* a-In–Ga–Zn–O with cation ratio In:Ga:Zn = 3:1:2, H atom (neighbours In at 1.89 Å (which has 4 O), In at 1.91 Å (5 O); nearest O at 2.33 and 2.35 Å) at an O vacancy with one H 3.6 Å away (charge 0; as H on metal; the missing O was bonded to 3 In and 1 Ga; the metals nearest to the vacant site are Zn at 1.7 Å, Ga at 1.8 Å, In at 2.5 Å, Zn at 2.9 Å and Zn at 3.5 Å): LAK on r2SCAN geometries (remark: not checked against measurements; a learned potential made the glass; this form is never the stable one in HSE06) isotropic ¹H hyperfine coupling 21.3 MHz, principal ¹H hyperfine value (smallest in size) 20.5 MHz, principal ¹H hyperfine value (middle in size) 20.7 MHz, principal ¹H hyperfine value (largest in size) 22.5 MHz
* amorphous In-Ga-Zn oxide (In:Ga:Zn = 1:3:6), H atom (neighbours Zn at 1.59 Å (which has 3 O), Zn at 1.73 Å (4 O), Ga at 2.13 Å (3 O); nearest O at 2.43 and 2.59 Å) at an O vacancy with one H 2.3 Å away (charge 0; as H on metal; the missing O was bonded to 1 Ga and 2 Zn; the metals nearest to the vacant site are Ga at 1.7 Å, Zn at 1.8 Å, Zn at 2.2 Å, Zn at 2.6 Å and Ga at 3.2 Å): HSE06 on r2SCAN geometries (remark: not checked against measurements; a learned potential made the glass; this form is never the stable one in HSE06) isotropic ¹H hyperfine coupling 204 MHz, principal ¹H hyperfine value (smallest in size) 199 MHz, principal ¹H hyperfine value (middle in size) 201 MHz, principal ¹H hyperfine value (largest in size) 210 MHz
* amorphous Ga-Zn-O with Ga:Zn = 5:1, H atom (neighbours Ga at 1.57 Å (which has 4 O); nearest O at 2.45 and 2.49 Å) at an O vacancy with one H 2.9 Å away (charge 0; as H on metal; the missing O was bonded to 3 Ga; the metals nearest to the vacant site are Ga at 1.7 Å, Ga at 1.8 Å, Ga at 2.2 Å, Ga at 3.4 Å and Ga at 3.4 Å): HSE06 on r2SCAN geometries (remark: not checked against measurements; a learned potential made the glass; this form is never the stable one in HSE06) isotropic ¹H hyperfine coupling 11.8 MHz, principal ¹H hyperfine value (smallest in size) 10.6 MHz, principal ¹H hyperfine value (middle in size) 10.7 MHz, principal ¹H hyperfine value (largest in size) 14.0 MHz
* amorphous In-Ga-Zn oxide (In:Ga:Zn = 10:1:1), H atom (neighbours Ga at 1.61 Å (which has 3 O); nearest O at 2.68 and 2.79 Å) at an O vacancy holding one H (charge 0; as H on metal; the missing O was bonded to 2 In and 1 Ga; nearest metals Ga at 2.1 Å, In at 2.4 Å, In at 2.8 Å, In at 3.2 Å and In at 3.5 Å): HSE06 on r2SCAN geometries (remark: not checked against measurements; a learned potential made the glass; it may ionize in a larger cell; this form is never the stable one in HSE06) isotropic ¹H hyperfine coupling 25.1 MHz, principal ¹H hyperfine value (smallest in size) 23.3 MHz, principal ¹H hyperfine value (middle in size) 24.0 MHz, principal ¹H hyperfine value (largest in size) 28.0 MHz
* a-In–Ga–Zn–O with cation ratio In:Ga:Zn = 2:3:1, H atom (neighbours In at 1.97 Å (which has 3 O), In at 2.07 Å (5 O); nearest O at 2.40 and 2.69 Å) at an O vacancy with one H 2.3 Å away (charge 0; as H on metal; the missing O was bonded to 2 In and 1 Ga; the metals nearest to the vacant site are Ga at 1.7 Å, In at 1.8 Å, In at 2.5 Å, Ga at 2.9 Å and Zn at 3.1 Å): LAK on r2SCAN geometries (remark: not checked against measurements; a learned potential made the glass; this form is never the stable one in HSE06) isotropic ¹H hyperfine coupling 340 MHz, principal ¹H hyperfine value (smallest in size) 335 MHz, principal ¹H hyperfine value (middle in size) 336 MHz, principal ¹H hyperfine value (largest in size) 348 MHz